harmonic transition-state theory on optB88-vdW//rev-vdW-DF2 run on the reaction Co(CO)4* → Co(CO)3* + CO* on Al/Co-terminated CoAl(110) precovered with 3.3 C2H5 per nm², 0.91 nm² cell (remark: the same calculation in rev-vdW-DF2 missed its lab check on clean surfaces' barriers; the barrier may be too high, as the path starts above the reactants' lowest state; may be too fast, as any rise to the separated fragments isn't counted) finished: log10 of the reaction probability per collision from the gas (300 °C, if the layer doesn't block it) = 0.0
r2SCAN run on Si-I, defect pair of Pt on a lattice site and Al on a lattice site (Pt_{Si}–Al_{Si}), net spin 1 μB at charge 0 and 0 μB at charge -1 (remark: the spin is unsure; such values missed their lab check) finished: emission width at 0 K (electron capture at charge 0) = 0.10 eV, emission width at 0 K (hole capture at charge -1) = 0.09 eV
HSE06+D3(BJ)//r2SCAN+rVV10 run on Nb2 cluster on freestanding monolayer MoS2 with one in 16 top S atoms missing, lowest form found, unreacted with the surface (remark: the same calculation in r2SCAN+rVV10 missed its lab check; rests on an intact structure that is metastable against reacting with the surface; the flat form isn't level) finished: binding energy per atom against free atoms (positive if bound) = 5.38 eV
PBEsol on r2SCAN geometries run on Mo3Si (Pm-3n), Ge migration by the interstitial mechanism (remark: not checked against measurements; a lower path may be missing) finished: migration barrier (in all three dimensions) = 1.18 eV, solution energy at the highest saddle (against bulk Ge) = 7.46 eV
harmonic transition-state theory on optB88-vdW//rev-vdW-DF2 run on AlCl3(a) → AlCl2(a) + Cl(a) on Al-terminated Al3Ta(110) predosed to a coverage of 7.2 Br atoms/nm², 1.4 nm² cell (remark: the same calculation in rev-vdW-DF2 missed its lab check on clean surfaces' barriers; the surface itself rearranges; the layer has a lower arrangement that the search missed; may include a further rebuilding of the surface; may be too fast, as any rise to the separated fragments isn't counted) finished: log10 of the forward rate constant in s⁻¹ (200 °C) = 3.1, log10 of the forward rate constant in s⁻¹ (300 °C) = 4.6, log10 of the forward rate constant in s⁻¹ (400 °C) = 5.7
harmonic transition-state theory on r2SCAN+rVV10//rev-vdW-DF2 run on the reaction MoO2Br2* → MoO2Br* + Br* on Mo(110) precovered with 10.7 CO per nm², 1.12 nm² cell (remark: the same calculation in rev-vdW-DF2 missed its lab check on clean surfaces' barriers; the saddle has no imaginary mode on a rigid slab; any barrier to entering the layer is left out; may be too fast, as any rise to the separated fragments isn't counted) finished: log10 of the reaction probability per collision from the gas (300 °C, if the layer doesn't block it) = 0.0
r2SCAN+rVV10 run on freestanding GaN thin film with (110) surfaces and 10 cation layers derived from the Fm-3m rocksalt structure, 2×2 cell, with 5 H2O taken up on each face per 50 Å² cell (remark: not checked against measurements) finished: effective coordination number in cation layer 1 (counted from the surface, mean of both faces) = 4.6, effective coordination number in cation layer 2 (counted from the surface, mean of both faces) = 5.1, effective coordination number in cation layer 3 (counted from the surface, mean of both faces) = 5.75, effective coordination number in cation layer 4 (counted from the surface, mean of both faces) = 5.9, effective coordination number in cation layer 5 (counted from the surface, mean of both faces) = 6.0
binary-encounter-Bethe (BEB) theory on G0W0 levels//ωB97X-D3(BJ) run on gaseous IrI(CO)3, name: tricarbonyliodoiridium (remark: not checked against measurements) finished: total electron-impact ionization cross section at 10 eV = 0.607 Å², total electron-impact ionization cross section at 12 eV = 2.24 Å², total electron-impact ionization cross section at 15 eV = 4.81 Å², total electron-impact ionization cross section at 20 eV = 8.73 Å², total electron-impact ionization cross section at 30 eV = 14.8 Å², total electron-impact ionization cross section at 50 eV = 19.5 Å²